Simulation summary

crystal & space group & system & method & result \\
\hline
Li2CuSn & Fm-3m & (110) surface & r2SCAN & γ$_{surf}$ 0.53 J m⁻² \\
tetragonal KSrBi$_2$(102) & P4/mmm, #123 & - & r2SCAN & E$_{vac}$ − E$_F$ 2.57 eV \\
AgCd2GaTe4 & I-4 & - & r²SCAN+rVV10 & total magnetic moment per atom 0.00 μ_B/atom \\
hexagonal KIn$_2$Bi$_2$(0001) & P$\bar{6}$m2, #187 & - & r²SCAN+rVV10 & γ$_{surf}$ 0.41 J m⁻² \\
tetragonal Rh$_2$ZrGa & I4/mmm, #139 & - & r2SCAN & bulk modulus B 197 GPa \\
Ta3S2 & Aem2 & - & r²SCAN+rVV10 & D$_{calc}$ 11.13 g/cm^3; signed distance to the hull of all other phases (positive above) -38 meV atom⁻¹; cohesive energy of the solid 7.13 eV per atom; Fermi-level density of states 0.07 per eV per atom \\
monoclinic In$_5$Te & Cm, #8 & - & r2SCAN & atomic volume 29.2 Å³/atom \\
orthorhombic AgInTeSe & I2$_1$2$_1$2$_1$, #24 & - & r²SCAN+rVV10 & shear modulus μ 13 GPa; elastic modulus 35 GPa \\
tetragonal WGe$_2$(001) & I4/mmm, #139 & - & PET-MAD & ΔE$_{ads}$ of undissociated H$_2$O (relaxed and computed with an ML potential) -0.15 eV \\
rhombohedral Pb$_2$TeS & R$\bar{3}$m, #166 & - & r2SCAN & D$_{calc}$ 7.81 g/cm^3; signed distance to the hull of all other phases (positive above) 24 meV atom⁻¹; cohesive energy of the solid 3.28 eV per atom \\
orthorhombic Zn$_2$GaO$_2$N & Cmc2$_1$, #36 & O$_{\mathrm{i}}$ & r²SCAN, against HSE06's band edges & defect donor level below the conduction band edge 0.80 eV; acceptor level above the VBM 2.54 eV; depth ΔE of the deepest defect level from the closer of E$_c$ and E$_v$ 0.80 eV \\
epsilon-TaN & P$\bar{6}$2m, #189 & - & PBEsol & total magnetic moment per atom 0.00 μ_B/atom \\
vacancy-ordered double perovskite Rb$_2$HfCl$_6$ & - & - & HSE06 & calculated E$_g$^dir 5.41 eV; calculated band gap including spin-orbit coupling 5.31 eV \\
tetragonal YMg$_2$Pd$_5$ & I4/mmm, #139 & - & r2SCAN & shear modulus μ 50 GPa; elastic modulus 133 GPa \\
orthorhombic K$_2$P$_3$(011) & Fddd, #70 & - & r2SCAN & ionization energy 3.11 eV \\
orthorhombic La$_3$Ir$_2$Cu & Pnma, #62 & - & r2SCAN & total magnetic moment per atom 0.00 μ_B/atom \\